First-principles data

| Compound | Symmetry | Case | Method | Remark | Formation energy from the elements [eV/atom] |
|---|---|---|---|---|---|
| tetragonal Cu5 Ni3 | P4mm, #99 | - | r2SCAN | - | 0.04 |
| Pb2CdSnS4 | Cmmm | - | r2SCAN | - | -0.58 |
| tetragonal Ag1 Ba1 Hf1 Na1 S4 | P-42$_{1}$m, #113 | - | PBEsol | - | -1.32 |
| tetragonal Br2 Cl4 Rb2 Te1 | I4/mmm, #139 | - | PBEsol | - | -1.29 |
| triclinic Mo1 Se6 V2 | P1, #1 | atomic ordering with P1 symmetry | rVV10 | - | -0.57 |
| AgAuSn | F-43m | - | RPA@r2SCAN | - | -0.01 |
| trigonal Hg6 Se5 Te1 | P-3m1, #164 | - | PET-MAD-S 1.6 (machine-learned potential) | - | -0.10 |
| orthorhombic Cu4 La3 Pd4 | Immm, #71 | - | r2SCAN+D3(BJ)-ATM+SOC | doubtful: it includes the strain energy of another functional's geometry | -0.51 |
| cubic ordered Ba$_{0.5}$Ca$_{0.5}$Sc$_{2}$O$_{4}$ | F-43m, #216 | - | PBEsol | - | -3.38 |
| GaAl7N2As6 | Pm | - | OFR2 | doubtful: it includes the strain energy of another functional's geometry | -0.49 |
| rhombohedral Li1 O6 Pb2 Sc1 | R3, #146 | - | r2SCAN | - | -1.89 |
| rhombohedral ordered SnZnSe$_{0.5}$Te$_{1.5}$ | R-3m, #166 | - | PBEsol | - | -0.24 |
| tetragonal Hf4 Mn5 W1 | P4/mmm, #123 | - | PET-OMat-S (machine-learned potential) | - | -0.15 |
| VNi2Al | Fm-3m | - | RPA@PBEsol | doubtful: it includes the strain energy of another functional's geometry | -0.39 |
| tetragonal Mn1 Mo1 Ni2 | I4/mmm, #139 | - | AM05 | - | -0.05 |
| orthorhombic Cu2 S2 Sn1 Te1 | Imm2, #44 | - | HSE06 | - | -0.36 |
| tetragonal Cl5 Nb1 Rb2 Se1 | I4mm, #107 | - | vdW-DF3-opt1 | - | -1.72 |
| Pd12AuPb3 | P4/mmm | - | PBEsol | - | -0.21 |
| hexagonal Li1 P1 Sr1 | P6$_{3}$/mmc, #194 | - | optPBE-vdW | - | -1.08 |
| trigonal Br2 Ge1 Y2 | P-3m1, #164 | - | LDA | - | -1.71 |
| orthorhombic Mg2 Sb3 V1 | Cmcm, #63 | - | PBEsol | - | 0.06 |
| stannite Cu$_{2}$CdGeSe$_{4}$ | I-42m, #121 | - | PBEsol+D3(BJ) | - | -0.25 |
| YHfSb | P4/nmm | - | WC | - | -0.79 |
| hexagonal Au1 Co7 In4 | P-6m2, #187 | - | r2SCAN | - | 0.29 |
| cubic Ir7 Sb1 | Fm-3m, #225 | - | PET-OMat-S (machine-learned potential) | - | 0.08 |
| trigonal ordered Mg$_{0.25}$Hg$_{0.75}$Se$_{0.5}$Te$_{0.5}$ | P3m1, #156 | - | r2SCAN | - | -0.41 |
| tetragonal Cu2 Gd2 S5 | P4$_{2}$/m, #84 | - | PBEsol | - | -1.19 |
| rhombohedral Co3 Cu1 Ta1 Ti1 | R3m, #160 | - | HSE06 | doubtful: the cells may be in different spin or electronic states, so their differences needn't come from the stated change | 0.29 |
| orthorhombic Al2 Mg1 Se4 | Ama2, #40 | - | MS-PBEl | doubtful: it includes the strain energy of another functional's geometry | -0.99 |
| tetragonal Ni5 P1 Sn1 | P4/mmm, #123 | - | r2SCAN | - | -0.35 |
| monoclinic Au1 S1 | C2/m, #12 | - | RPA@r2SCAN | - | -0.08 |
| tetragonal Cs1 Fr1 H2 Pt1 | P4/nmm, #129 | - | PET-MAD-S 1.6+D3(BJ) (machine-learned potential) | - | -0.36 |